Computed values

[SevenNet-0 (machine-learned potential)] Cu₂Hf₂PdScZn₃ (space group Amm2): cell volume per atom = 16.6 Å3/atom
[PBEsol+D3(BJ)] Mg₂Pb₃S₄Se (space group C2/m), neutral Mg vacancy defect, 30-atom supercell, elemental reference states (remark: doubtful: it includes the strain energy of another functional's geometry): E_form = 3.97 eV
[DFT (PBEsol)] cuprokalininite (Cr₂CuS₄), Li substituting for Cu, 1/4 substitution: density of states N(E) averaged over approximately E_F ± 0.4 eV = 0.444 states/eV per atom, spin polarisation near the Fermi level = 83.10 %, cell spin magnetic moment = 20.08 Bohr magnetons, max. atomic spin moment m_s = 2.635 Bohr magnetons
[DFT (PBEsol)] Au₄MgTi (space group P4/mmm), (101) face, 12.7 Å slab: density of states N(E) averaged over approximately E_F ± 0.2 eV = 0.788 states/eV per atom
[DFT (r2SCAN)] CoO₆Pt₂ (space group P3̄1m): cell volume per atom = 10.5 Å3/atom
[DFT (r2SCAN)] Ga₂PdRhSc₄ (space group R3̄m), Nb substituting for Sc (next to 4 Ga, 3 Pd and 1 Rh), 1/16 substitution: length of lattice vector a = 4.617 Å, c-axis length = 23.49 Å, average of the 8 shortest interatomic distances from the doping site = 2.785 Å, volumetric strain based on volume per atom = 0.242 %
[hybrid DFT (HSE06)] V4CrMn (space group P4/mmm), (110) surface, 4.1 Å film: WF = 4.60 eV
[MGGAC] CrPS3Te, sheet: max. atomic spin moment m_s = 2.980 Bohr magnetons
[HSE06@PBE] GaAl2As3 (space group P3m1), (11-20) surface, 4.0 Å film: calculated bandgap energy = 2.55 eV
[DFT (PBEsol)] CsI₃V (space group P6₃/mmc), neutral vanadium self-interstitial, 30-atom supercell, elemental reference states (remark: not the ground state): E_form = 1.85 eV
[HISS+SOC] Pd4Pt2Ge3 (space group Amm2): cell volume per atom = 14.9 Å3/atom
[mBEEF] Bi₃Na₃S₈Zr (space group R3̄m) (remark: doubtful): m_e* = 0.44 m_e
[hybrid DFT (HSE06)] O₈SiSn₆ (space group I4̄m2), Cd substituting for Sn, 1/12 substitution: calculated widest gap in the density of states around E_F = 1.361 eV, calculated HOMO-LUMO energy gap ΔE_HL = 1.361 eV
[DFT (r2SCAN)] Ta3VW2 (space group P4/mmm), (110) surface, 6.8 Å film: WF = 4.88 eV
[DFT (r2SCAN)] BaPtSi₃ (space group I4mm), (100) face, 6.6 Å slab: surface energy = 0.89 J m-2
[hybrid DFT (HSE06)] Ca₂CuPt₃ (space group R3̄m), neutral Pt-on-Ca antisite defect, supercell size: 24 atoms: density of states N(E) averaged over approximately E_F ± 0.4 eV = 0.309 states/eV per atom